First-principles data

Al(N(CH3)2)3* → Al(N(CH3)2)2* + N(CH3)2* over NiAl(110), Al/Ni-terminated, at 3.7 preadsorbed PF3 per nm², slab cell with a surface area of 1.64 nm²
functional: rev-vdW-DF2
remark: this method missed its lab check on clean surfaces' barriers; the layer rearranges into a higher form than its reference, and a lower one may exist
E_a from the adsorbed reactant: 0.89 eV

Mo(NH3)Br3* → MoBr3* + NH3* on the Mo/N-terminated β-Mo2N(001) surface
functional: r2SCAN+rVV10//rev-vdW-DF2
remark: the same calculation in rev-vdW-DF2 missed its lab check; may include the slab's own magnetism; the barrier may be far too high, as the path may not begin at the reactant's lowest pose; a reactant or product has no intact minimum; further bonds break past the saddle
E_a from the adsorbed reactant: 0.32 eV

loss of one H atom from adsorbed AlH(CH3)F to the Al/Ru-terminated RuAl(110) surface, leaving Al(CH3)F* and H*
functional: r2SCAN+rVV10//rev-vdW-DF2
remark: the same calculation in rev-vdW-DF2 missed its lab check; the slab's lower magnetic state isn't used
E_a from the adsorbed reactant: 0.10 eV
transition-state level on the energy profile, with the gas-phase reactant as zero: -3.03 eV

the reaction H2O2* → OOH* + H* on Rh(111) precovered with 11.9 O per nm², 1.01 nm² cell
functional: rev-vdW-DF2
remark: this method missed its lab check on clean surfaces' barriers
E_a from the adsorbed reactant: 1.11 eV
transition-state level on the energy profile, with the gas-phase reactant as zero: 0.46 eV

reaction NiCp(NO)* → Ni(NO)* + (Cp)* on Ni/Si-terminated NiSi(111) precovered with 2.6 H per nm², slab cell with a surface area of 1.16 nm²
functional: r2SCAN+rVV10//rev-vdW-DF2
remark: the same calculation in rev-vdW-DF2 missed its lab check on clean surfaces' barriers; DFT didn't follow the whole path
E_a from the adsorbed reactant: 1.21 eV
transition-state level on the energy profile, with the gas-phase reactant as zero: -1.63 eV
coverage-induced shift of the transition-state energy from its clean-surface value, both relative to the gas phase: 0.39 eV

the reaction Zn(C2H5)2* → Zn(C2H5)* + C2H5* on Mo(110) precovered with 3.6 C2H5 per nm², 1.12 nm² cell
functional: r2SCAN+rVV10//rev-vdW-DF2
remark: the same calculation in rev-vdW-DF2 missed its lab check on clean surfaces' barriers; the layer rearranges into a higher form than its reference, and a lower one may exist; an adsorbed state may be short-lived
E_a from the adsorbed reactant: 0.10 eV

reaction Cu(hfac)* → Cu* + hfac* on Al/Cu-terminated η2-CuAl(001) (axes b < c < a), hfac: hexafluoroacetylacetonate
functional: optB88-vdW//rev-vdW-DF2
remark: the same calculation in rev-vdW-DF2 missed its lab check
E_a from the adsorbed reactant: 0.77 eV

Ru(C2H5)Cp(CO)2* → Ru(C2H4)Cp(CO)2* + H* on Ru(0001) precovered with 7.5 CO per nm², slab cell with a surface area of 1.59 nm²
functional: r2SCAN+rVV10//rev-vdW-DF2
remark: the same calculation in rev-vdW-DF2 missed its lab check on clean surfaces' barriers
E_a from the adsorbed reactant: 0.95 eV
transition-state level on the energy profile, with the gas-phase reactant as zero: -1.98 eV
coverage-induced shift of the transition-state energy from its clean-surface value, both relative to the gas phase: 0.62 eV

reaction Si3H8* → SiH3SiH2SiH2* + H* on Si-terminated tetragonal MoSi2(112) precovered with 3.6 (Cp) per nm², slab cell with a surface area of 1.65 nm²
functional: RPBE//rev-vdW-DF2
remark: the layer rearranges into a higher form than its reference, and a lower one may exist; the search may have missed a lower arrangement of the layer; the reactant is unbound in this method, so this means little
E_a from the adsorbed reactant: 1.74 eV

reaction Pt(Cp)* → Pt* + (Cp)* on Pt(111)
functional: r2SCAN+rVV10//rev-vdW-DF2
remark: the same calculation in rev-vdW-DF2 missed its lab check
E_a from the adsorbed reactant: 0.34 eV

the reaction Ir(C2H4)2(acac)* → Ir(C2H4)2* + acac* on Ir(100), acac: acetylacetonate
functional: optB88-vdW//rev-vdW-DF2
remark: the same calculation in rev-vdW-DF2 missed its lab check; it probably has a faster way to split; DFT didn't follow the whole path
E_a from the adsorbed reactant: 0.28 eV
transition-state level on the energy profile, with the gas-phase reactant as zero: -3.19 eV

reaction C2H2* → 2 CH* on Al/Cu-terminated θ-CuAl2(101)
functional: optB88-vdW//rev-vdW-DF2
remark: the same calculation in rev-vdW-DF2 missed its lab check; the saddle has no imaginary mode on a rigid slab
E_a from the adsorbed reactant: 1.63 eV
transition-state level on the energy profile, with the gas-phase reactant as zero: -0.40 eV

the reaction AlHF* → AlF* + H* on Al-terminated Ni2Al3(10-11)
functional: RPBE//rev-vdW-DF2
E_a from the adsorbed reactant: 0.41 eV

Co(CO)3(NO)(ads) → Co(CO)3(ads) + NO(ads) on the Si-terminated (111) surface of CoSi2 at a CH3 precoverage of 5.4 nm⁻², slab cell with a surface area of 1.12 nm²
functional: r2SCAN+rVV10//rev-vdW-DF2
remark: the same calculation in rev-vdW-DF2 missed its lab check on clean surfaces' barriers; the surface itself rearranges
E_a from the adsorbed reactant: 0.32 eV

the reaction Zr(MeCp)2* → Zr(cyclo[C(CH2)CHCHCHCH])(MeCp)* + H* on Al-terminated D023-ZrAl3(110)
functional: rev-vdW-DF2
remark: this method missed its lab check
E_a from the adsorbed reactant: 1.27 eV

SiH3CH3* → SiH2CH3* + H* on the Ni-terminated (100) surface of δ-Ni2Si (b < a < c setting) with 7.6 CH3/nm² preadsorbed, slab cell with a surface area of 1.05 nm²
functional: rev-vdW-DF2
remark: this method missed its lab check on clean surfaces' barriers; the layer rearranges into a higher form than its reference, and a lower one may exist; the search may have missed a lower arrangement of the layer; getting through the layer probably has a higher barrier
E_a from the adsorbed reactant: 0.51 eV
transition-state level on the energy profile, with the gas-phase reactant as zero: 0.27 eV

CH3CHCH2(ads) → CH3CHCH(ads) + H(ads) on Si-terminated Mo5Si3(110)
functional: rev-vdW-DF2
remark: this method missed its lab check
E_a from the adsorbed reactant: 0.74 eV
transition-state level on the energy profile, with the gas-phase reactant as zero: -0.65 eV

Hf(CH3O)* → Hf* + CH3O* step on a HfSi(210) surface (b < c < a) terminated by Si
functional: optB88-vdW//rev-vdW-DF2
remark: the same calculation in rev-vdW-DF2 missed its lab check; the saddle has no imaginary mode on a rigid slab
E_a from the adsorbed reactant: 1.46 eV

SiH2Cl2* dissociation into SiH2Cl* and Cl* on Si-terminated NbSi2(10-12) with 6.5 preadsorbed Br atoms per nm², slab cell with a surface area of 1.53 nm²
functional: rev-vdW-DF2
remark: this method missed its lab check on clean surfaces' barriers; the surface itself rearranges; an adsorbed state may be short-lived; the layer rearranges into a higher form than its reference, and a lower one may exist; only an estimate, as no saddle converged
E_a from the adsorbed reactant: 1.15 eV

elementary step SiH4* → SiH3* + H* on CoSi(100) (Co/Si termination, CH2CHCH2 precoverage 3.4 nm⁻²), slab cell with a surface area of 1.17 nm²
functional: rev-vdW-DF2
remark: this method missed its lab check on clean surfaces' barriers; the layer rearranges into a higher form than its reference, and a lower one may exist; it may split as it lands
E_a from the adsorbed reactant: 0.14 eV

the reaction Ta(NH2)I4* → TaI4* + NH2* on N-terminated ε-TaN(10-11)
functional: r2SCAN+rVV10//rev-vdW-DF2
remark: the same calculation in rev-vdW-DF2 missed its lab check; the barrier may be far too high, as the path may not begin at the reactant's lowest pose; only an estimate, as no saddle converged
E_a from the adsorbed reactant: 1.05 eV